{"formula": "single platinum adatom on aluminum (111) subjected to 3% in-plane biaxial compression", "xc": "r2SCAN+rVV10", "nearest Al neighbor distance at the minimum-energy binding site [Å]": 2.36, "adatom height at the lowest-energy site, relative to the outermost atom of the clean surface [Å]": 1.70, "Bader charge at the lowest-energy site [e]": -1.97, "adatom local spin magnetic moment, magnitude, by Hirshfeld analysis at the energetically most favourable site [Bohr magnetons]": 0.00, "relative energy of the hcp site with respect to the fcc site [eV]": 0.095}